DFT results

Formula; System; Theory; Remark; Result
RhO(CH2CHCHCH2)(ads) on Rh(100); -; rev-vdW-DF2; -; "Bader net charge Q_ads -0.69 e; ΔΦ_ads at an area of 1.16 nm² per adsorbate -0.64 eV; harmonic ν_max of the adsorbate 3017 1/cm"
EtOH adsorbed on bare β-Si3N4(10-10); adsorbed without dissociation, 0.76/nm²; r2SCAN+rVV10; a bond of the surface opens; "sum of the net atomic Bader charges over the adsorbate 0.02 e; vacuum energy level shift on adsorption -1.39 eV"
Ru(EtCp)2 adsorbed on Al-terminated RuAl(100) precovered with 1.9 (EtCp) per nm²; 1.61 nm² cell; rev-vdW-DF2; the layer has a lower arrangement that the search missed; "Bader net charge Q_ads -0.06 e; work function change upon adsorption, ΔΦ -0.20 eV; harmonic ν_max of the adsorbate 3147 1/cm"
SiHI2 adsorbed on Si-terminated tetragonal MoSi2(112) precovered with 8.1 Cl per nm²; 1.24 nm² cell; rev-vdW-DF2; "the surface itself rearranges; the layer rearranges into a higher form than its reference, and a lower one may exist; the layer has a lower arrangement that the search missed; may include a further rebuilding of the surface"; "Bader net charge Q_ads 0.11 e; work function change upon adsorption, ΔΦ -0.10 eV; harmonic ν_max of the adsorbate 2141 1/cm"
MoCl4(ads) on Cl-precovered Mo(321) with an Cl areal density of 7.2 × 10^14 cm⁻²; periodic surface cell of 1.11 square nanometres; rev-vdW-DF2; "the layer rearranges into a higher form than its reference, and a lower one may exist; an adsorbed state may be short-lived; it may split as it lands"; "Bader net charge Q_ads -1.53 e; work function change upon adsorption, ΔΦ -0.18 eV; harmonic ν_max of the adsorbate 308 1/cm"
SiH3CH3 adsorbate on the Si termination of TaSi2(10-12) with an existing CH3O adlayer (7.9 CH3O nm⁻²); periodic surface cell of 1.53 square nanometres; rev-vdW-DF2; "the surface itself rearranges; the layer rearranges into a lower form than its reference; an adsorbed state may be short-lived; it may split as it lands; the layer has a lower arrangement that the search missed; the search may have missed a lower arrangement of the layer; may include a further rebuilding of the surface"; "Bader net charge Q_ads 0.00 e; work function change upon adsorption, ΔΦ 0.09 eV; harmonic ν_max of the adsorbate 3027 1/cm"
Ni(dmap)2 adsorbed on Al/Ni-terminated NiAl(110) precovered with 2.4 CH3 per nm²; 1.64 nm² cell, dmap: 1-dimethylamino-2-propoxide; rev-vdW-DF2; -; "Bader net charge Q_ads -0.83 e; work function change upon adsorption, ΔΦ -1.45 eV; harmonic ν_max of the adsorbate 3077 1/cm"
SiH2I2 adsorbed on a CoSi(100) surface terminated by cobalt and silicon and already carrying 1.9 cyclopentadienyl ligands per square nanometer; periodic surface cell of 1.56 square nanometres; rev-vdW-DF2; it may split as it lands; "Bader net charge Q_ads -0.22 e; work function change upon adsorption, ΔΦ 0.26 eV; harmonic ν_max of the adsorbate 2093 1/cm"
ZrCp(NMe2)3 adsorbed on hydroxylated bixbyite In2O3(111), with 3.4 bridging OH per nm²; adsorbed without dissociation, 0.56/nm²; r2SCAN+rVV10; a bond of the surface opens; "sum of the net atomic Bader charges over the adsorbate 0.15 e; vacuum energy level shift on adsorption -0.24 eV"
Ir(cod)Cp adsorbed on Ir(211) precovered with 1.6 (Cp) per nm²; 1.82 nm² cell, cod: 1,5-cyclooctadiene; rev-vdW-DF2; -; "Bader net charge Q_ads 0.06 e; work function change upon adsorption, ΔΦ -0.36 eV; harmonic ν_max of the adsorbate 3102 1/cm"
SiH3SiHSiH3 adsorbed on Ru/Si-terminated CsCl-type RuSi(110) precovered with 3.1 PF3 per nm²; periodic surface cell of 0.97 square nanometres; rev-vdW-DF2; "an adsorbate has partly split; an adsorbed state may be short-lived"; "Bader net charge Q_ads 0.47 e; work function change upon adsorption, ΔΦ -0.07 eV; harmonic ν_max of the adsorbate 2182 1/cm"
Ni(CH2CHCH2)Cp adsorbed on Ni/Si-terminated NiSi(111) precovered with 2.6 N(CH3)2 per nm²; periodic surface cell of 1.16 square nanometres; rev-vdW-DF2; -; "Bader net charge Q_ads -1.00 e; work function change upon adsorption, ΔΦ 0.23 eV; harmonic ν_max of the adsorbate 3135 1/cm"
HfCp(NMe2)3 adsorbed on hydroxylated monoclinic HfO2(001), with 7.6 bridging OH per nm²; adsorbed without dissociation, 0.95/nm²; r2SCAN+rVV10; "partly dissociated, with a bond stretched by over 18%; at best metastable, as a reacted form is lower in r2SCAN+rVV10"; "sum of the net atomic Bader charges over the adsorbate 0.08 e; vacuum energy level shift on adsorption -0.33 eV"
I_ad on the Si-terminated NiSi2(111) slab already bearing 1.7 PF3 adsorbates per nm²; periodic surface cell of 1.15 square nanometres; rev-vdW-DF2; an adsorbed state may be short-lived; "Bader net charge Q_ads -0.45 e; work function change upon adsorption, ΔΦ 0.19 eV; harmonic ν_max of the adsorbate 126 1/cm"
Hf(CH3NCH2)(N(CH3)2)3 adsorbed on Si-terminated HfSi(210) (axes b < c < a); -; rev-vdW-DF2; -; "Bader net charge Q_ads -0.73 e; ΔΦ_ads at an area of 2.14 nm² per adsorbate -0.71 eV; harmonic ν_max of the adsorbate 3075 1/cm"
atomic Cl on Al–Co-terminated CoAl(110) in the presence of 14.3 adsorbed Al per nm²; periodic surface cell of 0.91 square nanometres; rev-vdW-DF2; -; "Bader net charge Q_ads -0.82 e; work function change upon adsorption, ΔΦ 0.89 eV; harmonic ν_max of the adsorbate 318 1/cm"
EtSH adsorbed on zinc-blende ZnS(110), with one H2S for each top Zn, a third of them split into SH and H; coverage 0.82 per nm², intact; r2SCAN+rVV10; at best metastable, as a reacted form is lower in r2SCAN+rVV10; "sum of the net atomic Bader charges over the adsorbate 0.01 e; vacuum energy level shift on adsorption -0.37 eV"
HCHO adsorbed on ethylbenzene-precovered Ru(0001) (1.3 PhEt/nm²); 1.59 nm² cell, PhEt: ethylbenzene; rev-vdW-DF2; -; "Bader net charge Q_ads -0.64 e; work function change upon adsorption, ΔΦ 0.02 eV; harmonic ν_max of the adsorbate 2442 1/cm"
Si2Cl6 adsorbate on the clean (0001) surface of titanium; adsorbed without dissociation, 0.84/nm²; r2SCAN+rVV10; "the slab's magnetism is unchecked; the slab's magnetism is probably much exaggerated; at best metastable, as a reacted form is lower in r2SCAN+rVV10; some Bader basins are ill defined"; sum of the net atomic Bader charges over the adsorbate -0.26 e
MoO2Cl2 adsorbed on bare ZrN(100); coverage 0.73 per nm², intact; r2SCAN+rVV10; -; "sum of the net atomic Bader charges over the adsorbate -2.00 e; adsorption-induced work function change 1.32 eV"
SiH3CH3 adsorbed on Si-terminated PtSi(011) (axes b < a < c) precovered with 5.1 F per nm²; 1.58 nm² cell; rev-vdW-DF2; it may split as it lands; "Bader net charge Q_ads 0.18 e; work function change upon adsorption, ΔΦ -0.55 eV; harmonic ν_max of the adsorbate 3059 1/cm"
surface-bound CNH on aluminum-terminated Ni2Al3(10-11); -; rev-vdW-DF2; -; "Bader net charge Q_ads -2.86 e; ΔΦ_ads at an area of 1.21 nm² per adsorbate -0.13 eV; harmonic ν_max of the adsorbate 3345 1/cm"
AlI adsorbed on Al/Rh-terminated RhAl(110) precovered with 6.9 Cl per nm²; 1.01 nm² cell; rev-vdW-DF2; an adsorbed state may be short-lived; "Bader net charge Q_ads 1.44 e; work function change upon adsorption, ΔΦ 0.17 eV; harmonic ν_max of the adsorbate 371 1/cm"
CH3CNCH3 adsorbed on Al/Cu-terminated η2-CuAl(001) (axes b < c < a); -; rev-vdW-DF2; -; "Bader net charge Q_ads -0.92 e; ΔΦ_ads at an area of 1.23 nm² per adsorbate -0.60 eV; harmonic ν_max of the adsorbate 3017 1/cm"